First-principles data

At the rev-vdW-DF2 level, a nanosheet of PtSSe (+1.6% equibiaxial in-plane strain) shows an elastic strain energy of 6.162 meV/atom and an average in-plane stress (tensile positive) of 1.560 N/m.

According to GGA-PBEsol, rhombohedral AlBN2 (No. 160) (-0.5% uniaxial strain parallel to [0001]) has an elastic strain energy of 0.439 meV/atom and an applied uniaxial stress (σ > 0 for tension) of -3.220 GPa.

At the MACE-MPA-0 (machine-learned potential) level, InCuO (P2/c) (+3% uniaxial strain along [100]) (remark: doubtful: it relaxed to a cell whose proportions differ from the given one's by over 8%) shows an elastic strain energy of 1.063 meV/atom and an applied uniaxial stress (σ > 0 for tension) of 0.623 GPa.

According to GGA-PBEsol, trigonal magnesium zinc oxide Mg2ZnO3 (No. 164) ((0001) biaxial strain, ε = -0.8%) has an elastic strain energy of 1.571 meV/atom and an average in-plane normal stress (+ tensile, − compressive) of -3.064 GPa.